Simulation summary

r2SCAN on HSE06 geometries run on wurtzite GaN (P63mc), Ta on Ga's site, charge +1, spin 1/2, about Cs symmetry finished: net spin on all the Ga atoms = 0.13 electrons, net spin on all the N atoms = 0.21 electrons, net spin on all the Ta atoms = 0.66 electrons
r2SCAN on HSE06 geometries run on zincblende gallium(III) phosphide (F-43m), Mg replacing Ga neighboring Mg replacing Ga (Mg_Ga–Mg_Ga), q = -1, S = 1/2, approximately C_2v symmetry (remark: probably depends on the cell's size) finished: net spin on all the Ga atoms = 0.04 electrons, net spin on all the Mg atoms = 0.05 electrons, net spin on all the P atoms = 0.91 electrons